First-principles data

At the r2SCAN ΔSCF level, an O atom (neighbours Ga at 1.86 Å (which has 4 O), Ga at 1.88 Å (5 O), Zn at 2.04 Å (5 O), Ga at 2.31 Å (5 O)) in a-InGaZnO (In:Ga:Zn = 4:2:3) (quenched, defect-free, sample ID 6) (remark: not checked against measurements; a learned potential made the glass) shows an O 1s core-level shift (CLS) from the mean O binding energy in the pristine film of 0.41 eV.
At the PBEsol ΔSCF on r2SCAN+rVV10 geometries level, an O atom (in C2H3O2; bonded to C, and to Hf of the surface; one of 2 alike) of reacted acetic acid (split into C2H3O2 (on Hf) and H (on O)) on bare m-HfO<sub>2</sub>(-111) surface (adsorbate coverage of 0.76 per nm²) (remark: not checked against measurements; other products may be lower) shows an O 1s XPS chemical shift referenced to the O atom bonded to C in the free AcOH molecule of -0.93 eV.
According to HSE06 ΔSCF, an O atom (bonded to 2 Si at 1.65 to 1.69 Å with an angle of 153°; 2.8 Å from the defect's centre; 1.0 Å into the amorphous SiO2 from the Si/SiO2 interface at the channel's upper face) at a Si dangling bond (backed by three Si) (charge +1; 1.3 Å into the Si from the Si/SiO2 interface at the channel's upper face) in a stack of dielectric stack of HfO<sub>2</sub> on nitrided SiO<sub>2</sub> on the (001) surface of silicon (remark: atoms' shifts narrowly missed their lab check; one small model of the interface) has an O 1s CLS vs. the average BE in the interior of the defect-free a-SiO<sub>2</sub> layer atop the channel of -0.27 eV.
At the LAK ΔSCF on r2SCAN geometries level, an O atom (neighbours Ga at 1.81 Å (which has 4 O), Zn at 1.92 Å (4 O), In at 2.11 Å (5 O); 2.8 Å from the defect) at an O vacancy (charge 0; the missing O was bonded to 2 In, 1 Ga and 1 Zn; nearest metals Ga at 1.8 Å, In at 2.1 Å, In at 2.1 Å, Zn at 2.5 Å and Ga at 3.5 Å) in amorphous In-Ga-Zn oxide (In:Ga:Zn = 5:1:3) (remark: not checked against measurements; a learned potential made the glass) shows an O 1s core-level shift (CLS) from the mean O binding energy in the pristine film of 0.32 eV.
At the HSE06 ΔSCF on r2SCAN geometries level, the C<sub>Al</sub>-O<sub>i</sub> associate in α-aluminium oxide (space group R-3c, rhombohedral) (charge -1, atom: O with 1 C at 1.17 Å, part of the defect) (remark: such values missed their lab check) shows an E<sub>B</sub>(O 1s) − E<sub>B</sub>(O 1s, perfect crystal) of -0.05 eV.
At the RPBE ΔSCF on r2SCAN+rVV10 geometries level, an O atom (bonded to C, and to Cu of the surface) of intact adsorbed acetic acid on adsorbate-free Cu (111) facet (adsorbate coverage of 1.14 per nm²) (remark: not checked against measurements) shows an O 1s CLS vs. C-bonded O in gas-phase AcOH (WF of the adsorbate-free surface added) of -1.41 eV.
According to HSE06 ΔSCF on r2SCAN geometries, an O atom (neighbours Zn at 1.97 Å (which has 5 O), Zn at 2.00 Å (4 O), Zn at 2.05 Å (4 O), In at 2.07 Å (5 O); 2.44 Å from the defect) at interstitial H (charge -1; as H on metal; nearest metals Zn at 1.6 Å, Zn at 1.8 Å, In at 2.7 Å, In at 2.7 Å and Zn at 3.2 Å) in InGaZnO<sub>4</sub> (amorphous) (remark: not checked against measurements; a learned potential made the glass; usually not the lowest form at this charge; includes a lasting rearrangement of the glass; without the cell's charged background, about 0.2 eV higher per unit of positive charge) has an O 1s core-level shift (CLS) from the mean O binding energy in the pristine film of -0.95 eV.
According to r2SCAN ΔSCF, an O atom (of a hydroxyl; neighbours In at 2.08 Å (which has 6 O), In at 2.17 Å (6 O), In at 2.18 Å (6 O); H at 1.058 Å; 1.06 Å from the defect) at interstitial H (charge -1; as a hydroxyl; nearest metals Ga at 2.5 Å, Ga at 2.5 Å, In at 2.5 Å, In at 2.6 Å and In at 2.7 Å) in amorphous InGaO_x (In/Ga = 3/1) (remark: a learned potential made the glass; metals trap two of the electrons, and in HSE06 such forms are almost never as stable as charge +1; without the cell's charged background, about 0.2 eV higher per unit of positive charge) has an O 1s core-level shift (CLS) from the mean O binding energy in the pristine film of 0.76 eV.
At the HSE06 ΔSCF on r2SCAN geometries level, In on Ga's site in β-Ga2O3 (space group C2/m) (charge 0, on the Ga site with 6 O at 1.94 to 2.07 Å, atom: O with 2 Ga at 1.82 Å and 1 In at 2.07 Å, 2.1 Å from the defect) (remark: such values missed their lab check) shows an O 1s BE shift referenced to the same crystallographic site in the pristine host of -0.13 eV and an O 1s core-level binding energy shift relative to the average over O sites in the perfect crystal of 0.00 eV.
At the HSE06 ΔSCF on r2SCAN geometries level, an O atom (of a hydroxyl; neighbours Zn at 1.97 Å (which has 5 O), Zn at 2.03 Å (5 O), Zn at 2.10 Å (5 O); H at 0.969 Å; 0.97 Å from the defect) at interstitial H (charge +1; as a hydroxyl; nearest metals Zn at 2.4 Å, Zn at 2.5 Å, Zn at 2.6 Å, Zn at 2.6 Å and Zn at 2.7 Å) in amorphous InZnO_x (In/Zn = 1/5) (remark: a learned potential made the glass; includes a lasting rearrangement of the glass; without the cell's charged background, about 0.2 eV higher per unit of positive charge) shows an O 1s core-level shift (CLS) from the mean O binding energy in the pristine film of 1.29 eV.
According to r2SCAN ΔSCF, the F<sub>O</sub>-v<sub>Si</sub> associate in alpha-quartz silicon(IV) oxide (charge +1, atom: O with 2 O at 1.42 to 1.49 Å, part of the defect) (remark: such values missed their lab check; an unsure alignment) has an E<sub>B</sub>(O 1s) − E<sub>B</sub>(O 1s, perfect crystal) of 3.23 eV and an O 1s initial-state CLS vs. defect-free bulk of 3.94 eV.
At the PBEsol ΔSCF on r2SCAN+rVV10 geometries level, an O atom (in ClMoO2; bonded to Mo) of the adsorbed product of the step MoO2Cl2 → MoO2Cl* + Cl* on bare SnO<sub>2</sub> rutile (110) surface (adsorbate coverage of 0.78 per nm²) (remark: not checked against measurements; the product may have lower forms; less sure, as electrons probably drifted into a level that the hole pulls down) shows an O 1s XPS chemical shift referenced to the O atom bonded to Mo in the free MoO<sub>2</sub>Cl<sub>2</sub> molecule of -1.04 eV.
At the r2SCAN ΔSCF level, an O atom (neighbours Ga at 1.87 Å (which has 4 O), Zn at 2.03 Å (4 O), In at 2.26 Å (6 O), In at 2.61 Å (6 O)) in amorphous In-Ga-Zn oxide (In:Ga:Zn = 2:2:1) (defect-free, quenched sample 8) (remark: not checked against measurements; a learned potential made the glass) shows an O 1s core-level shift (CLS) from the mean O binding energy in the pristine film of -0.38 eV.
At the r2SCAN ΔSCF level, the F<sub>i</sub>-O<sub>i</sub> associate in zinc-blende SiGe (space group F-43m, cubic) (an ordered alloy, charge +1, atom: O with 1 Si at 1.61 Å and 1 Ge at 1.85 Å, part of the defect) (remark: such values missed their lab check; one k-point can split like atoms by about 0.3 eV) shows an O 1s core-level shift with respect to the oxygen interstitial in the 0 charge state of 0.73 eV, an initial-state contribution to the O 1s core-level shift relative to interstitial O in charge state 0 of 0.74 eV and a final-state relaxation contribution to the O 1s BE shift (reference: O interstitial at charge 0) of -0.01 eV.
At the HSE06 ΔSCF level, an O atom (bonded to 3 Al at 1.78 to 1.81 Å; 5.2 Å into the amorphous Al2SiO5 from the interface at the N face (000-1) of GaN) in a stack of Al<sub>2</sub>SiO<sub>5</sub> on (0001) GaN (remark: atoms' shifts narrowly missed their lab check; one small model of the interface) shows an O 1s XPS peak shift towards higher binding energy from the average position inside the amorphous Al<sub>2</sub>SiO<sub>5</sub> of -0.09 eV.
According to r2SCAN ΔSCF, a hydroxyl's O at interstitial H (charge -1; with two electrons trapped on metals) in amorphous GaZnO_x (Ga/Zn = 1/2) (remark: a learned potential made the glass; without the cell's charged background, about 0.2 eV higher per unit of positive charge; some sites may ionize in a larger cell; some sites include a lasting rearrangement of the glass; most sites are probably less stable than at charge +1) has an O 1s BE shift vs. the defect-free film's O mean (average of 8 sites) of 0.80 eV, a lowest O 1s core-level shift among 8 sites, relative to the mean O 1s binding energy of the defect-free film of 0.02 eV and an O 1s chemical shift with respect to the average O 1s binding energy in the defect-free film, highest of 8 sites of 1.58 eV.